When Fe5Pd [P-3m1] is calculated with GGA-PBE, the ΔEf is 0.12 eV atom⁻¹.